DFT results

compound & system & method & remark & E$_{vac}$ − E$_{VBM}$ [eV] \\
\hline
SbTeCl & sheet & PBEsol & doubtful & 5.50 \\
Sb$_{2}$S$_{3}$ & two-dimensional (2D) nanosheet, uniaxially strained by +0.8% along a shortest lattice vector & HSE06@PBE & - & 5.89 \\
InSiTe$_{3}$ & two-dimensional (2D) nanosheet, +1.5% in-plane biaxial strain & TASK & - & 5.62 \\
ordered NaBr$_{0.5}$I$_{0.5}$ & two-dimensional (2D) nanosheet & HSEsol & doubtful & 6.98 \\
ordered PbS$_{0.5}$Se$_{0.5}$ & two-dimensional (2D) nanosheet, -0.8% in-plane biaxial strain & LDA & doubtful & 4.35 \\
InSe & two-dimensional (2D) nanosheet, uniaxially strained by -0.8% along a shortest lattice vector & PBEsol & - & 6.02 \\
CdI$_{2}$ & two-dimensional (2D) nanosheet & HSE06@PBE & - & 6.95 \\
ordered GaTe$_{0.25}$Se$_{0.25}$S$_{0.5}$ & two-dimensional (2D) nanosheet & PBEsol & doubtful & 5.57 \\
CdBr$_{2}$ & two-dimensional (2D) nanosheet & PBEsol & - & 7.17 \\
WMoS3Se & sheet, +2% uniaxial strain in its plane, at right angles to a shortest lattice vector & PBEsol & doubtful & 5.92 \\
ZrS$_{2}$ & two-dimensional (2D) nanosheet, at the lattice parameters of SnS$_{2}$ & r2SCAN & - & 6.77 \\
GeBiSbSe$_{4}$ & two-dimensional (2D) nanosheet & rev-vdW-DF2 & - & 5.62 \\
Sb$_{2}$SeS$_{2}$ & two-dimensional (2D) nanosheet, +3% in-plane biaxial strain & HSE06@PBE & - & 5.71 \\
InGa2TeSe2 & sheet, +3% uniaxial strain in its plane, at right angles to a shortest lattice vector & WC & doubtful & 5.17 \\
Ge$_{2}$Bi$_{2}$Te$_{5}$ & two-dimensional (2D) nanosheet & TASK & - & 4.97 \\
TiSn$_{3}$Se$_{8}$ & two-dimensional (2D) nanosheet, uniaxial ΔL/L$_{0}$ = +0.75% along the in-plane direction orthogonal to a shortest lattice vector & MS0 & - & 5.99 \\
ordered As$_{2}$S$_{1.5}$Te$_{1.5}$ & two-dimensional (2D) nanosheet, +1.5% in-plane biaxial strain & HSE06@PBE & doubtful & 6.18 \\
Ge$_{2}$Bi$_{2}$Se$_{5}$ & two-dimensional (2D) nanosheet, +0.5% in-plane biaxial strain & TPSS & - & 5.63 \\
HfSnSSe$_{3}$ & two-dimensional (2D) nanosheet & HSE06 & - & 6.54 \\
ordered AuBr$_{0.5}$I$_{0.5}$ & two-dimensional (2D) nanosheet & r2SCAN & doubtful & 6.28 \\
ordered GeSe$_{0.5}$Te$_{0.5}$ & two-dimensional (2D) nanosheet, uniaxially strained by +3% along a shortest lattice vector & HSE06 & doubtful & 4.50 \\
ordered SnSe$_{0.5}$Te$_{0.5}$ & two-dimensional (2D) nanosheet, +1.2% in-plane biaxial strain & PBEsol & - & 4.11 \\
ordered W$_{0.5}$Mo$_{0.5}$O$_{3}$ & two-dimensional (2D) nanosheet, +1% in-plane biaxial strain & PBEsol & doubtful & 8.87 \\
WMo$_{2}$S$_{6}$ & two-dimensional (2D) nanosheet, +4.5% in-plane biaxial strain & TASK & - & 5.70 \\
CdSn5O6 & sheet & LDA & doubtful & 4.83 \\
PbFI & two-dimensional (2D) nanosheet, uniaxial ΔL/L$_{0}$ = +1% along the in-plane direction orthogonal to a shortest lattice vector & rMS-RPBEl & - & 6.51 \\
K2O & sheet & r²SCAN+rVV10 & - & 1.70 \\
NbSe$_{2}$Cl$_{2}$ & two-dimensional (2D) nanosheet, uniaxial ΔL/L$_{0}$ = -1% along the in-plane direction orthogonal to a shortest lattice vector & HSE12 & - & 6.14 \\
AlSe & two-dimensional (2D) nanosheet, -1% in-plane biaxial strain & HSE06@PBE & - & 6.30 \\
ScSbSe$_{3}$ & two-dimensional (2D) nanosheet, +1.6% in-plane biaxial strain & LAK & doubtful & 6.75 \\
As$_{2}$Se$_{3}$ & two-dimensional (2D) nanosheet, -1.2% in-plane biaxial strain & HSE06@PBE & - & 5.25 \\
B$_{2}$NSb & two-dimensional (2D) nanosheet & PBEsol & - & 4.52 \\